First-principles data

compound & space group & system & functional & remark & result \\
\hline
cubic SrCaFeH$_{6}$ & No. 216 & - & PBEsol+DMFT & - & largest screened d-shell local moment in the paramagnetic phase 0.040 μ_B; largest instantaneous d-electron local moment 1.272 μ_B \\
rhombohedral Pd$_{3}$Cu$_{2}$ & No. 166 & - & PBEsol+DMFT & - & largest screened d-shell local moment in the paramagnetic phase 0.107 μ_B; largest instantaneous d-electron local moment 0.665 μ_B; quasiparticle mass renormalization 1.142 \\
VRh6In & P4/mmm & - & PBEsol+DMFT & - & largest screened d-shell local moment in the paramagnetic phase 0.158 μ_B; largest instantaneous d-electron local moment 1.831 μ_B; quasiparticle mass renormalization 1.194 \\
Sc2FeCo3 & R-3m & - & PBEsol+DMFT & - & largest screened d-shell local moment in the paramagnetic phase 1.448 μ_B; largest instantaneous d-electron local moment 2.181 μ_B; quasiparticle mass renormalization 2.411 \\
tetragonal V$_{4}$ZrC$_{4}$ & No. 87 & - & PBEsol+DMFT & - & largest screened d-shell local moment in the paramagnetic phase 0.111 μ_B; largest instantaneous d-electron local moment 1.733 μ_B; quasiparticle mass renormalization 1.159 \\
CoAg4Cu3 & Pm & - & PBEsol+DMFT & - & largest screened d-shell local moment in the paramagnetic phase 1.556 μ_B; largest instantaneous d-electron local moment 1.807 μ_B; quasiparticle mass renormalization 4.777 \\
tetragonal TaRu & No. 123 & - & PBEsol+DMFT & - & largest screened d-shell local moment in the paramagnetic phase 0.101 μ_B; largest instantaneous d-electron local moment 1.500 μ_B; quasiparticle mass renormalization 1.079 \\
hexagonal Mn$_{3}$Ge & No. 194 & uniaxially strained by +1.6% along [1$\bar{1}$00] & PBEsol+DMFT & - & largest screened d-shell local moment in the paramagnetic phase 1.615 μ_B; largest instantaneous d-electron local moment 2.463 μ_B \\
orthorhombic Cs$_{2}$FeSe$_{2}$ & No. 72 & - & PBEsol+DMFT & - & largest screened d-shell local moment in the paramagnetic phase 3.790 μ_B; largest instantaneous d-electron local moment 3.822 μ_B \\
trigonal MnRe$_{2}$O$_{8}$ & No. 164 & under biaxial strain of +1% in the (0001) plane & PBEsol+DMFT & not the ground state & largest screened d-shell local moment in the paramagnetic phase 4.758 μ_B; largest instantaneous d-electron local moment 4.784 μ_B \\
V6C3P & R3 & - & PBEsol+DMFT & - & largest screened d-shell local moment in the paramagnetic phase 0.202 μ_B; largest instantaneous d-electron local moment 1.819 μ_B; quasiparticle mass renormalization 1.283 \\
γ′-Ni3Al & Pm-3m & -1.6% uniaxial strain along [111] & PBEsol+DMFT & - & largest screened d-shell local moment in the paramagnetic phase 0.145 μ_B; largest instantaneous d-electron local moment 0.996 μ_B; quasiparticle mass renormalization 1.639 \\